Simulation summary

- LiLaPd (space group P-62m): OFR2 calculated bandgap energy 0.00 eV
- Mo2Si (space group P-31m): DFT-PBEsol R at 589 nm 54.72 %, n at 589 nm 4.433, 589 nm extinction coefficient 3.105, n at 193 nm 1.006, 193 nm extinction coefficient 2.304
- MgLaRu2Ge2 (space group P4mm): DFT-PBEsol DOS within ~0.4 eV of EF 0.447 states/eV per atom
- Pu2O3 (space group P-3m1), neutral O vacancy (4-fold site), 30-atom cell: DFT-PBEsol total spin moment per cell 62 μ_B, maximum atom-resolved spin moment 4.315 μ_B